First-principles data

Crystal; Space group; Case; Theory; Remark; Result; experiment
La2PdNiPb2; P-6m2; -; PET-OMat-S (machine-learned potential); -; "Voigt–Reuss–Hill shear modulus 20.65 GPa; modulus of elasticity (Hill average) 56.07 GPa; C11 113.3 GPa; C12 83.95 GPa; C13 48.03 GPa; C33 61.90 GPa"; -
HgCr₂N; Pmmn, No. 59; -; PET-OMat-S (machine-learned potential); -; "Voigt–Reuss–Hill shear modulus 44.64 GPa; modulus of elasticity (Hill average) 118.2 GPa; ν_H 0.324; longitudinal sound velocity v_l (polycrystalline) 4.185 km s⁻¹; transverse elastic wave velocity in the polycrystal 2.135 km s⁻¹; Debye temperature (elastic) 299.1 K"; -
Ag₃W₅; C2/m, No. 12; -; PET-OMat-S (machine-learned potential); -; "Voigt–Reuss–Hill shear modulus 40.53 GPa; modulus of elasticity (Hill average) 114.1 GPa; ν_H 0.407; longitudinal sound velocity v_l (polycrystalline) 4.081 km s⁻¹; transverse elastic wave velocity in the polycrystal 1.614 km s⁻¹; Debye temperature (elastic) 213.5 K"; -
ordered Sc₄Au₃In₀.₅Ga₀.₅; C2/m, No. 12; -; PET-OMAD-S (machine-learned potential); -; "Voigt–Reuss–Hill shear modulus 35.55 GPa; modulus of elasticity (Hill average) 95.39 GPa; ν_H 0.342; longitudinal sound velocity v_l (polycrystalline) 3.976 km s⁻¹; transverse elastic wave velocity in the polycrystal 1.949 km s⁻¹; Debye temperature (elastic) 243.6 K"; -
YbLiTe₂; Imma, No. 74; -; PET-OMat-S (machine-learned potential); -; "Voigt–Reuss–Hill shear modulus 24.12 GPa; modulus of elasticity (Hill average) 59.89 GPa; Γ-point frequency of the computational cell's topmost phonon branch 226.5 cm⁻¹; energy relative to the R3̄m ordering 46.25 meV atom⁻¹; ν_H 0.241; longitudinal sound velocity v_l (polycrystalline) 3.301 km s⁻¹"; -
AlGaBAs₃; Cm, No. 8; cell parameters taken from GaAlBP₃; SevenNet-0 (machine-learned potential); -; "Voigt–Reuss–Hill shear modulus 21.37 GPa; modulus of elasticity (Hill average) 60.59 GPa; ν_H 0.418; longitudinal sound velocity v_l (polycrystalline) 5.354 km s⁻¹; transverse elastic wave velocity in the polycrystal 2.012 km s⁻¹; Debye temperature (elastic) 262.2 K"; -
LaB₆; P4/mmm, No. 123; cell parameters taken from PuB₆; SevenNet-l3i5 (machine-learned potential); -; "Voigt–Reuss–Hill shear modulus 90.22 GPa; modulus of elasticity (Hill average) 235.2 GPa; C11 401.6 GPa; C12 97.99 GPa; C44 62.82 GPa; ν_H 0.303"; unstrained LaB6 (Pm-3m): Young's modulus = 400 GPa, Poisson's ratio = 0.2
Al₂Sc₂YN₅; R3m, No. 160; -; SevenNet-0 (machine-learned potential); -; "Voigt–Reuss–Hill shear modulus 76.34 GPa; modulus of elasticity (Hill average) 205.8 GPa; C11 322.4 GPa; C12 193.0 GPa; C13 140.7 GPa; C33 446.8 GPa"; -
TaZr₅; P6̄2m, No. 189; -; SevenNet-0 (machine-learned potential); -; "Voigt–Reuss–Hill shear modulus 9.30 GPa; modulus of elasticity (Hill average) 27.09 GPa; C11 114.0 GPa; C12 95.16 GPa; C13 102.0 GPa; C33 111.4 GPa"; -
Hf₅C₄N; Immm, No. 71; -; MACE-MPA-0 (machine-learned potential); -; "Voigt–Reuss–Hill shear modulus 209.5 GPa; modulus of elasticity (Hill average) 508.0 GPa; ν_H 0.212; longitudinal sound velocity v_l (polycrystalline) 6.681 km s⁻¹; transverse elastic wave velocity in the polycrystal 4.037 km s⁻¹; Debye temperature (elastic) 575.1 K"; -
PdCuCo₁₀; Cm, No. 8; -; PET-OMat-S (machine-learned potential); -; "Voigt–Reuss–Hill shear modulus 79.29 GPa; modulus of elasticity (Hill average) 206.7 GPa; ν_H 0.304; longitudinal sound velocity v_l (polycrystalline) 5.507 km s⁻¹; transverse elastic wave velocity in the polycrystal 2.925 km s⁻¹; Debye temperature (elastic) 433.2 K"; -
AlPdNiSrSi; Pma2, No. 28; -; MACE-MPA-0 (machine-learned potential); -; "Voigt–Reuss–Hill shear modulus 37.18 GPa; modulus of elasticity (Hill average) 96.48 GPa; ν_H 0.297; longitudinal sound velocity v_l (polycrystalline) 4.808 km s⁻¹; transverse elastic wave velocity in the polycrystal 2.582 km s⁻¹; Debye temperature (elastic) 325.6 K"; -
Li₂SiSeO₆; R3, No. 146; cell parameters taken from Li₂SiTeO₆; PET-OMat-S (machine-learned potential); -; "Voigt–Reuss–Hill shear modulus 39.64 GPa; modulus of elasticity (Hill average) 97.55 GPa; C11 254.7 GPa; C12 64.51 GPa; C13 -7.09 GPa; C33 69.12 GPa"; -
Ti5Ta; P-62m; -; EAM (force field); -; "Voigt–Reuss–Hill shear modulus 31.31 GPa; modulus of elasticity (Hill average) 85.75 GPa; C11 144.4 GPa; C12 104.1 GPa; C13 69.45 GPa; C33 210.9 GPa"; -
Ag3LaAs2; P-3m1; -; PET-MAD-S 1.6 (machine-learned potential); -; "Voigt–Reuss–Hill shear modulus 20.64 GPa; modulus of elasticity (Hill average) 56.69 GPa; C11 142.6 GPa; C12 63.93 GPa; C13 45.84 GPa; C33 94.99 GPa"; -
ZnRuBa₂O₆; Fm3̄m, No. 225; -; SevenNet-0 (machine-learned potential); not the ground state; "Voigt–Reuss–Hill shear modulus 44.80 GPa; modulus of elasticity (Hill average) 119.4 GPa; ν_H 0.332; longitudinal sound velocity v_l (polycrystalline) 5.232 km s⁻¹; transverse elastic wave velocity in the polycrystal 2.622 km s⁻¹; Debye temperature (elastic) 366.1 K"; -